First-principles data

r2SCAN+U gives calcium ferrite (Cmcm, No. 63) a modulus of elasticity in shear of 91 GPa and an elastic modulus (E) of 233 GPa.
r2SCAN+rVV10 gives Na2MgSnS4 (P2/m, No. 10) a modulus of elasticity in shear of 36 GPa and an elastic modulus (E) of 89 GPa.
r2SCAN+U predicts that CuMg4O5 (C2, No. 5) has a modulus of elasticity in shear of 105 GPa and an elastic modulus (E) of 260 GPa.
r2SCAN+rVV10 gives MgHg2Cd2Te5 (I-4m2) a modulus of elasticity in shear of 13 GPa and an elastic modulus (E) of 36 GPa.
r2SCAN meta-GGA predicts that WMoOsB (Cmc21, No. 36) has a modulus of elasticity in shear of 153 GPa and an elastic modulus (E) of 400 GPa.
r2SCAN+rVV10 gives Pb7LaGdTh7Cl48 (P1, No. 1) a modulus of elasticity in shear of 12 GPa and an elastic modulus (E) of 31 GPa.
r2SCAN meta-GGA gives LaNi4Si (Cmmm) a modulus of elasticity in shear of 58 GPa and an elastic modulus (E) of 154 GPa.
r2SCAN meta-GGA gives Dy3Ni6Al2 (Im-3m, No. 229) a modulus of elasticity in shear of 57 GPa and an elastic modulus (E) of 145 GPa.
r2SCAN+rVV10 gives Ba4GeSiAs8 (I-4, No. 82) a modulus of elasticity in shear of 25 GPa and an elastic modulus (E) of 64 GPa.
r2SCAN meta-GGA predicts that Fe4GaB4 (Immm, No. 71) has a modulus of elasticity in shear of 129 GPa and an elastic modulus (E) of 326 GPa.
r2SCAN meta-GGA predicts that Ti2GeN4 (Fd-3m, No. 227) has a modulus of elasticity in shear of 151 GPa and an elastic modulus (E) of 378 GPa.
r2SCAN meta-GGA gives Ti2Os4AlSb (P4/mmm) a modulus of elasticity in shear of 146 GPa and an elastic modulus (E) of 370 GPa.